rhombohedral Ti3Mn3Cr2 in R-3m by optB88-vdW (remark: doubtful: it includes the strain energy of another functional's geometry) => ΔE_f -0.17 eV/atom
trigonal Eu2H3Br in P-3m1, (11-20) surface, 5.9 Å thick by HSE06 => computed bandgap energy 1.68 eV
monoclinic La2Pd4Pt2Ga in C2/m by MACE-MPA-0 (machine-learned potential) => ΔE_f -0.88 eV/atom
trigonal Mg2Tl in P31m, neutral hydrogen at an interstitial site, 54-atom simulation cell, Mg-rich chemical potentials by r2SCAN => energy of formation 0.21 eV
Nb7C3N4 in P-6m2 by PET-OMat-S (machine-learned potential) => elastic constant C44 152.3 GPa, Poisson's ratio (Hill) 0.247
tetragonal PtNiSi in P4/nmm, (001) surface, 12.0 Å thick by HSE06 (remark: doubtful: it includes the strain energy of another functional's geometry) => γ_surf 1.93 J/m^2
tetragonal Ba2Sr2S3O in I4/mmm by SG4 (remark: doubtful) => harmonic average of the effective mass of holes over crystal directions 1.060 mₑ
rhombohedral ordered InP0.25Sb0.75 in R3m, (11-20) surface, 6.7 Å thick by HSE06 => EA 4.27 eV
Ag4In5 in C2/m by HISS => computed bandgap energy 0.00 eV
trigonal ordered SnS1.5Te0.5 in P3m1 by vdW-DF2 => average DOS within approximately ±0.4 eV of the Fermi level 0.252 states/eV per atom
monoclinic Hf4NbMoC4N2 in C2 by r2SCAN => atomic volume 11.6 Å³ per atom
tetragonal Ca4GeTe5 in I4 by revTPSS (remark: doubtful: it includes the strain energy of another functional's geometry) => ΔE_f -1.40 eV/atom
NbMo2Se4Te2, neutral missing tellurium atom in a sheet, 27-atom simulation cell, with respect to the elemental phases by WC (remark: doubtful: it includes the strain energy of another functional's geometry) => energy of formation 2.15 eV
monoclinic HfMo2CrN4 in Pm, neutral chromium-on-hafnium antisite defect (site 2 of 2), 32-atom simulation cell, with respect to the elemental phases by PBEsol => energy of formation 1.25 eV
hexagonal Sc3Rh2PdGa3 in P-62m, (10-10) surface, 6.2 Å thick by PET-OMat-S (machine-learned potential) => γ_surf 1.53 J/m^2
orthorhombic ordered Nb0.5Ta0.5W in Immm by HSE06 => average DOS within approximately ±0.4 eV of the Fermi level 0.641 states/eV per atom
tetragonal Ti3Ta2NbRu6 in P4mm by SCAN => average DOS within approximately ±0.4 eV of the Fermi level 1.009 states/eV per atom
tetragonal SrLa2S2F4 in I4/mmm by PBEsol => ΔE_f -3.42 eV/atom
triclinic Rb2B2Se7 in P-1, carbon replacing boron, substituted fraction x = 1/8 by PBEsol (remark: doubtful: the moment doesn't fit the electron count, so bands are partly filled on this k-mesh) => net magnetic moment of the simulation cell (spin only) 0.678 μ_B, largest single-site spin moment (m_max) 0.130 μ_B
SrCo2GeP in I4mm by r2SCAN => lattice parameter a 3.773 Å, c-axis lattice parameter 12.04 Å
monoclinic Li2BaSiSSe3 in Cm, arsenic replacing sulfur, substituted fraction x = 1/8 by PBEsol => net magnetic moment of the simulation cell (spin only) 1 μ_B, largest single-site spin moment (m_max) 0.278 μ_B
tetragonal TaAl in I4_1/amd, gallium replacing aluminum, substituted fraction x = 1/18 by SevenNet-0 (machine-learned potential) => energy of substitution 0.01 eV
monoclinic Pt7PdGe2Si6 in Pm, neutral platinum interstitial, cell size N_atoms = 32 by r2SCAN => largest atomic shift in the host crystal 0.399 Å
monoclinic Ta10BiSb in C2/m by HSE06 => average DOS within approximately ±0.4 eV of the Fermi level 0.506 states/eV per atom